DFT results

formula & functional & remark & result & measured \\
\hline
Cu on AlSb(001) & r2SCAN with HSE06 band edges & this method failed a lab check: a barrier's change between two contacts on one III–V crystal; this method failed a lab check: a barrier's change between two nitrides or other such compounds on Si or Ge & n-type barrier height 0.924 eV; p-type barrier height 0.647 eV & Cu on AlSb: Schottky barrier for holes = 0.44 eV (p-type) \\
DyTaO4/4H-SiC & r2SCAN with hybrid band edges & a learned potential made the glass; this method failed a lab check: barrier for electrons; 4f levels left out & electron tunneling barrier 0.363 eV & - \\
Ca/AlSb(110) & r2SCAN with HSE06 band edges & this method failed a lab check: a barrier's change between two contacts on one III–V crystal; this method failed a lab check: a barrier's change between two nitrides or other such compounds on Si or Ge & n-type barrier height 0.632 eV; p-type barrier height 0.939 eV & - \\
R-3m Sb(0001) on P-4m2 Si3Ge(110) [diamond structure (100)] & r2SCAN+rVV10 with HSE06 band edges & this method failed a lab check: a barrier's change between two metals on one substrate & n-type barrier height 0.0942 eV; p-type barrier height 0.731 eV & - \\
amorphous Si0.5Y0.5O1.5N0.17 on 4H-SiC & r2SCAN with hybrid band edges & a learned potential made the glass; this method failed a lab check: barrier for electrons & electron tunneling barrier 1.61 eV & - \\
cubic Sr3SnO(100)/orthorhombic LaAsTe(001) & r2SCAN+rVV10 with HSE06 band edges & this method failed a lab check: a barrier's change between two metals on one substrate & n-type barrier height -0.129 eV; p-type barrier height 0.584 eV & - \\
hexagonal Hf(0001)/tetragonal Ba2HfS4(110), fit 2 & r2SCAN+rVV10 with HSE06 band edges & this method failed a lab check: a barrier's change between two metals on one substrate & n-type barrier height -0.585 eV; p-type barrier height 2.21 eV & - \\
rhombohedral PdCoO2(01-12)/tetragonal InGaAs2(100) [zincblende (110)] & r2SCAN+rVV10 with HSE06 band edges & this method failed a lab check: a barrier's change between two metals on one substrate & n-type barrier height 0.313 eV; p-type barrier height 0.246 eV & - \\
Im-3m Na(110) on P-4m2 AlInP2(100) [zincblende (110)] & r2SCAN+rVV10 with HSE06 band edges & this method failed a lab check: a barrier's change between two metals on one substrate & n-type barrier height 0.931 eV; p-type barrier height 1.26 eV & - \\
Lu on ZnSe(110) & r2SCAN with HSE06 band edges & this method failed a lab check: a barrier's change between two contacts on one III–V crystal; this method failed a lab check: a barrier's change between two nitrides or other such compounds on Si or Ge & n-type barrier height 0.220 eV; p-type barrier height 2.07 eV & - \\
cubic TiW(110) [bcc (110)]/cubic ScNiBi(110) & r2SCAN+rVV10 with HSE06 band edges & this method failed a lab check: a barrier's change between two metals on one substrate & n-type barrier height 0.0963 eV; p-type barrier height 0.108 eV & - \\
Pm-3m TmAu(100) on Pnma BiCuS2(100) & r2SCAN+rVV10 with HSE06 band edges & this method failed a lab check: a barrier's change between two metals on one substrate; 4f levels left out & n-type barrier height 0.297 eV; p-type barrier height 0.905 eV & - \\
cubic MgAu(100)/rhombohedral InGaZnO4(11-20) & r2SCAN+rVV10 with HSE06 band edges & this method failed a lab check: a barrier's change between two metals on one substrate & n-type barrier height -0.218 eV; p-type barrier height 3.20 eV & - \\
hexagonal Ti(10-10)/cubic perovskite RbCaF3(100) & r2SCAN+rVV10 with HSE06 band edges & this method failed a lab check: a barrier's change between two metals on one substrate & n-type barrier height 0.782 eV; p-type barrier height 7.94 eV & - \\
ZrSi2/Ge(110) & r2SCAN with HSE06 band edges & - & n-type barrier height 0.581 eV; p-type barrier height 0.0713 eV & - \\
orthorhombic perovskite SrRuO3(100)/cubic SiGe(110) & r2SCAN+rVV10 with HSE06 band edges & this method failed a lab check: a barrier's change between two metals on one substrate & n-type barrier height 0.842 eV; p-type barrier height 0.166 eV & - \\